| Compound | Space group | Case | Method | Result |
|---|---|---|---|---|
| Fe3Pd3Pt2 | P-4m2, no. 115 | - | GGA-PBEsol | D(E) averaged from about 0.2 eV below to about 0.2 eV above EF 0.923 states/eV per atom; degree of spin polarisation around EF -48.17 %; largest atomic spin magnetic moment 3.013 μ_B |
| CGeSi4Sn2 | Pm, no. 6 | +2.25% shear deformation between [001] and [010] | GGA-PBEsol | D(E) averaged from about 0.2 eV below to about 0.2 eV above EF 0.134 states/eV per atom; strain energy per atom 1.516 meV/atom; shear stress τ 1.048 GPa |